According to DFT-LDA, P-doped t-HfO$_{2}$ (P42/nmc) with 12.5% of cation sites substituted and 3.12% of cation sites vacant for charge compensation (zero external stress, random alloy modelled by one Hf$_{27}$P$_{4}$O$_{64}$ SQS) (remark: not checked against measurements; the tetragonal cell is distorted, and is tetragonal only on average) has a shortest edge of the pseudocubic cell of 4.948 Å, a middle edge of the pseudocubic cell of 4.977 Å and a longest edge of the pseudocubic cell of 5.228 Å.
At the DFT-LDA level, antipolar orthorhombic (Pbca) ZrO2 with Ce on 6.25% of the cation sites (clamped to the polar phase's (001) plane at -1% biaxial strain, in its own lowest orientation, one quasi-random Zr30Ce2O64 cell) (remark: not checked against measurements) shows a shortest edge of the pseudocubic cell of 4.993 Å, a middle edge of the pseudocubic cell of 5.086 Å and a longest edge of the pseudocubic cell of 5.177 Å.
At the GGA-PBEsol level, the tetragonal polymorph of ZrO$_{2}$ (P42/nmc) with titanium replacing 6.25% of the host cations (on a (111) polar-phase template at -1% epitaxial strain, in its own energetically favored orientation, one Zr$_{30}$Ti$_{2}$O$_{64}$ quasirandom configuration) (remark: not checked against measurements) shows a shortest edge of the pseudocubic cell of 5.053 Å, a middle edge of the pseudocubic cell of 5.056 Å and a longest edge of the pseudocubic cell of 5.204 Å.
At the GGA-PBEsol level, monoclinic (P21/c) HfO2 with Y on 12.5% of the cation sites, Ti on 6.25% of the cation sites and compensating vacancies on 3.12% of the O sites (stress-free, one quasi-random Hf26Y4Ti2O62 cell) (remark: not checked against measurements) shows a shortest edge of the pseudocubic cell of 5.144 Å, a middle edge of the pseudocubic cell of 5.197 Å and a longest edge of the pseudocubic cell of 5.272 Å.
According to DFT-LDA, antipolar orthorhombic (Pbca) ZrO2 with La on 12.5% of the cation sites and compensating vacancies on 3.12% of the O sites, with the dopants filling adjacent cation planes in turn, normal to the polar phase's c axis (Zr$_{28}$La$_{4}$O$_{62}$ cell at its equilibrium lattice parameters) (remark: not checked against measurements; the antipolar phase is strongly distorted) has a shortest edge of the pseudocubic cell of 5.073 Å, a middle edge of the pseudocubic cell of 5.140 Å and a longest edge of the pseudocubic cell of 5.195 Å.
According to GGA-PBEsol, the orthorhombic antipolar polymorph of HfO$_{2}$ with Pbca symmetry (polar-phase (111) in-plane lattice, ε$_{∥}$ = -3%, this phase in its lowest-energy epitaxial orientation) (remark: not checked against measurements) has a shortest edge of the pseudocubic cell of 4.943 Å, a middle edge of the pseudocubic cell of 4.994 Å and a longest edge of the pseudocubic cell of 5.160 Å.
According to r2SCAN+rVV10, Zn-doped monoclinic Hf$_{0.5}$Zr$_{0.5}$O$_{2}$ (P21/c) with Zn on 3.12% of cation sites and charge-compensating vacancies on 1.56% of O sites (on a (111) polar-phase template at -2% epitaxial strain, in its own energetically favored orientation, one Zr$_{16}$Hf$_{15}$ZnO$_{63}$ quasirandom configuration) (remark: not checked against measurements; the monoclinic phase is strongly distorted) has a shortest edge of the pseudocubic cell of 5.043 Å, a middle edge of the pseudocubic cell of 5.149 Å and a longest edge of the pseudocubic cell of 5.336 Å.
At the r²SCAN level, the tetragonal polymorph of Hf$_{0.5}$Zr$_{0.5}$O$_{2}$ (P42/nmc) with titanium replacing 6.25% of the host cations (on a (111) polar-phase template at +3% epitaxial strain, in its own energetically favored orientation, one Hf$_{15}$Zr$_{15}$Ti$_{2}$O$_{64}$ quasirandom configuration) (remark: not checked against measurements; the tetragonal cell is distorted, and is tetragonal only on average) shows a shortest edge of the pseudocubic cell of 5.095 Å, a middle edge of the pseudocubic cell of 5.119 Å and a longest edge of the pseudocubic cell of 5.288 Å.
At the GGA-PBEsol level, Cr-doped monoclinic Hf$_{0.5}$Zr$_{0.5}$O$_{2}$ (P21/c) with Cr on 6.25% of cation sites and charge-compensating vacancies on 1.56% of O sites (zero external stress, random alloy modelled by one Hf$_{15}$Zr$_{15}$Cr$_{2}$O$_{63}$ SQS) (remark: not checked against measurements) shows a shortest edge of the pseudocubic cell of 5.107 Å, a middle edge of the pseudocubic cell of 5.161 Å and a longest edge of the pseudocubic cell of 5.291 Å.
According to GGA-PBEsol, antipolar orthorhombic (Pbca) HfO2 with Sn on 6.25% of the cation sites and uncompensated vacancies on 1.56% of the O sites (stress-free, one quasi-random Hf30Sn2O63 cell) (remark: not checked against measurements) has a shortest edge of the pseudocubic cell of 4.984 Å, a middle edge of the pseudocubic cell of 5.060 Å and a longest edge of the pseudocubic cell of 5.224 Å.
According to HSE, tetragonal (P42/nmc) ZrO2 with Mg on 3.12% of the cation sites and Nb on 6.25% of the cation sites (stress-free, one quasi-random Zr29Nb2MgO64 cell) (remark: not checked against measurements) has a shortest edge of the pseudocubic cell of 5.065 Å, a middle edge of the pseudocubic cell of 5.065 Å and a longest edge of the pseudocubic cell of 5.206 Å.
According to DFT-LDA, Y/Ta co-substituted Hf$_{0.5}$Zr$_{0.5}$O$_{2}$ (monoclinic, P21/c) with cation fractions of 3.12% and 3.12%, respectively (zero external stress, random alloy modelled by one Hf$_{15}$Zr$_{15}$YTaO$_{64}$ SQS) (remark: not checked against measurements) has a shortest edge of the pseudocubic cell of 5.071 Å, a middle edge of the pseudocubic cell of 5.165 Å and a longest edge of the pseudocubic cell of 5.228 Å.
At the HSE level, monoclinic (P21/c) HfO2 with Sc on 3.12% of the cation sites and Nb on 3.12% of the cation sites (stress-free, one quasi-random Hf30ScNbO64 cell) (remark: not checked against measurements) shows a shortest edge of the pseudocubic cell of 5.121 Å, a middle edge of the pseudocubic cell of 5.167 Å and a longest edge of the pseudocubic cell of 5.298 Å.
According to r2SCAN+rVV10, antipolar orthorhombic (Pbca) HfO2 with Si on 6.25% of the cation sites (stress-free, one quasi-random Hf30Si2O64 cell) (remark: not checked against measurements) has a shortest edge of the pseudocubic cell of 4.974 Å, a middle edge of the pseudocubic cell of 5.043 Å and a longest edge of the pseudocubic cell of 5.180 Å.
At the r²SCAN level, HfO$_{2}$:Gd,Sc (antipolar Pbca, Gd = 3.12% of cations, Sc = 3.12% of cations, compensating V_O = 1.56% of O sites) (zero external stress, random alloy modelled by one Hf$_{30}$GdScO$_{63}$ SQS) (remark: not checked against measurements) shows a shortest edge of the pseudocubic cell of 5.026 Å, a middle edge of the pseudocubic cell of 5.076 Å and a longest edge of the pseudocubic cell of 5.239 Å.
At the GGA-PBEsol level, tetragonal (P42/nmc) HfO2 with Si on 6.25% of the cation sites, with the dopants filling adjacent cation planes in turn, normal to the polar phase's b axis (stress-free, Hf30Si2O64 cell) (remark: not checked against measurements) shows a shortest edge of the pseudocubic cell of 5.030 Å, a middle edge of the pseudocubic cell of 5.033 Å and a longest edge of the pseudocubic cell of 5.134 Å.
According to HSE, Al/Ta co-substituted Hf$_{0.5}$Zr$_{0.5}$O$_{2}$ (monoclinic, P21/c) with cation fractions of 3.12% and 3.12%, respectively (zero external stress, random alloy modelled by one Hf$_{15}$Zr$_{15}$AlTaO$_{64}$ SQS) (remark: not checked against measurements) has a shortest edge of the pseudocubic cell of 5.122 Å, a middle edge of the pseudocubic cell of 5.158 Å and a longest edge of the pseudocubic cell of 5.310 Å.
According to DFT-LDA, Er-doped monoclinic ZrO$_{2}$ (P21/c) with Er on 6.25% of cation sites and charge-compensating vacancies on 1.56% of O sites (zero external stress, random alloy modelled by one Zr$_{30}$Er$_{2}$O$_{63}$ SQS) (remark: not checked against measurements) has a shortest edge of the pseudocubic cell of 5.118 Å, a middle edge of the pseudocubic cell of 5.181 Å and a longest edge of the pseudocubic cell of 5.266 Å.
At the GGA-PBEsol level, Y/F co-substituted tetragonal ZrO$_{2}$ of space group P42/nmc, with Y on 12.5% of cation sites and F on 6.25% of anion sites (zero external stress, random alloy modelled by one Zr$_{28}$Y$_{4}$O$_{60}$F$_{4}$ SQS) (remark: not checked against measurements) shows a shortest edge of the pseudocubic cell of 5.115 Å, a middle edge of the pseudocubic cell of 5.119 Å and a longest edge of the pseudocubic cell of 5.206 Å.
At the DFT-LDA level, monoclinic (P21/c) ZrO2 with uncompensated vacancies on 1.56% of the O sites (stress-free, Zr32O63 cell) (remark: not checked against measurements) shows a shortest edge of the pseudocubic cell of 5.082 Å, a middle edge of the pseudocubic cell of 5.187 Å and a longest edge of the pseudocubic cell of 5.226 Å.
At the DFT-LDA level, Ca-doped, O-deficient tetragonal HfO$_{2}$ (P42/nmc) with Ca on 3.12% of cation sites and compensating vacancies on 1.56% of O sites (on a (001) polar-phase template at -2% epitaxial strain, in its own energetically favored orientation, one Hf$_{31}$CaO$_{63}$ quasirandom configuration) (remark: not checked against measurements) shows a shortest edge of the pseudocubic cell of 4.881 Å, a middle edge of the pseudocubic cell of 5.052 Å and a longest edge of the pseudocubic cell of 5.082 Å.
According to DFT-LDA, Sc:ZrO$_{2}$ in the antipolar Pbca phase, 6.25 cation% Sc, with compensating V_O on 1.56% of O sites (on a (001) polar-phase template at +3% epitaxial strain, in its own energetically favored orientation, one Zr$_{30}$Sc$_{2}$O$_{63}$ quasirandom configuration) (remark: not checked against measurements) has a shortest edge of the pseudocubic cell of 4.861 Å, a middle edge of the pseudocubic cell of 5.166 Å and a longest edge of the pseudocubic cell of 5.357 Å.
At the DFT-LDA level, Be-doped monoclinic Hf$_{0.5}$Zr$_{0.5}$O$_{2}$ (P21/c) with Be on 9.38% of cation sites and charge-compensating vacancies on 4.69% of O sites (zero external stress, random alloy modelled by one Zr$_{15}$Hf$_{14}$Be$_{3}$O$_{61}$ SQS) (remark: not checked against measurements) shows a shortest edge of the pseudocubic cell of 5.076 Å, a middle edge of the pseudocubic cell of 5.122 Å and a longest edge of the pseudocubic cell of 5.246 Å.
At the DFT-LDA level, tetragonal (P42/nmc) Hf0.5Zr0.5O2 with uncompensated vacancies on 1.56% of the O sites (clamped to the polar phase's (001) plane at 0% biaxial strain, in its own lowest orientation, one quasi-random Hf16Zr16O63 cell) (remark: not checked against measurements) shows a shortest edge of the pseudocubic cell of 4.997 Å, a middle edge of the pseudocubic cell of 5.006 Å and a longest edge of the pseudocubic cell of 5.197 Å.
According to GGA-PBEsol, antipolar orthorhombic (Pbca) Hf0.5Zr0.5O2 with La on 6.25% of the cation sites and compensating vacancies on 1.56% of the O sites (clamped to the polar phase's (001) plane at +3% biaxial strain, in its own lowest orientation, one quasi-random Hf15Zr15La2O63 cell) (remark: not checked against measurements) has a shortest edge of the pseudocubic cell of 4.917 Å, a middle edge of the pseudocubic cell of 5.212 Å and a longest edge of the pseudocubic cell of 5.429 Å.
According to r²SCAN, lanthanum and gadolinium co-doped monoclinic HfO$_{2}$ (P21/c) on 6.25% and 6.25% of cation sites respectively, with 3.12% of O sites vacant for charge compensation (zero external stress, random alloy modelled by one Hf$_{28}$La$_{2}$Gd$_{2}$O$_{62}$ SQS) (remark: not checked against measurements) has a shortest edge of the pseudocubic cell of 5.159 Å, a middle edge of the pseudocubic cell of 5.233 Å and a longest edge of the pseudocubic cell of 5.327 Å.
At the GGA-PBEsol level, Mg-doped monoclinic ZrO$_{2}$ (P21/c) with Mg on 3.12% of cation sites and charge-compensating vacancies on 1.56% of O sites (on a (001) polar-phase template at 0% epitaxial strain, in its own energetically favored orientation, one Zr$_{31}$MgO$_{63}$ quasirandom configuration) (remark: not checked against measurements) shows a shortest edge of the pseudocubic cell of 5.049 Å, a middle edge of the pseudocubic cell of 5.248 Å and a longest edge of the pseudocubic cell of 5.290 Å.
At the GGA-PBEsol level, Pbcn-phase Hf$_{0.5}$Zr$_{0.5}$O$_{2}$ with Ce substituting 6.25% of the cations (on a (001) polar-phase template at -3% epitaxial strain, in its own energetically favored orientation, one Hf$_{15}$Zr$_{15}$Ce$_{2}$O$_{64}$ quasirandom configuration) (remark: not checked against measurements) shows a shortest edge of the pseudocubic cell of 4.909 Å, a middle edge of the pseudocubic cell of 5.103 Å and a longest edge of the pseudocubic cell of 5.786 Å.
According to r²SCAN, Dy:Hf$_{0.5}$Zr$_{0.5}$O$_{2}$ in the antipolar Pbca phase, 18.8 cation% Dy, with compensating V_O on 4.69% of O sites (zero external stress, random alloy modelled by one Hf$_{13}$Zr$_{13}$Dy$_{6}$O$_{61}$ SQS) (remark: not checked against measurements; the antipolar phase is strongly distorted; a more distorted form of the stress-free antipolar phase is lower) has a shortest edge of the pseudocubic cell of 5.115 Å, a middle edge of the pseudocubic cell of 5.162 Å and a longest edge of the pseudocubic cell of 5.237 Å.
At the r2SCAN+rVV10 level, antipolar orthorhombic (Pbca) ZrO2 with Ga on 3.12% of the cation sites and Nb on 3.12% of the cation sites (stress-free, one quasi-random Zr30GaNbO64 cell) (remark: not checked against measurements) shows a shortest edge of the pseudocubic cell of 5.022 Å, a middle edge of the pseudocubic cell of 5.073 Å and a longest edge of the pseudocubic cell of 5.244 Å.
At the DFT-LDA level, La-doped monoclinic ZrO$_{2}$ (P21/c) with La on 6.25% of cation sites and charge-compensating vacancies on 1.56% of O sites (on a (001) polar-phase template at 0% epitaxial strain, in its own energetically favored orientation, one Zr$_{30}$La$_{2}$O$_{63}$ quasirandom configuration) (remark: not checked against measurements) shows a shortest edge of the pseudocubic cell of 5.041 Å, a middle edge of the pseudocubic cell of 5.239 Å and a longest edge of the pseudocubic cell of 5.246 Å.
At the r2SCAN+rVV10 level, Ba-doped, O-deficient tetragonal ZrO$_{2}$ (P42/nmc) with Ba on 3.12% of cation sites and compensating vacancies on 1.56% of O sites (on a (001) polar-phase template at +1% epitaxial strain, in its own energetically favored orientation, one Zr$_{31}$BaO$_{63}$ quasirandom configuration) (remark: not checked against measurements; the tetragonal cell is distorted, and is tetragonal only on average) shows a shortest edge of the pseudocubic cell of 5.094 Å, a middle edge of the pseudocubic cell of 5.113 Å and a longest edge of the pseudocubic cell of 5.344 Å.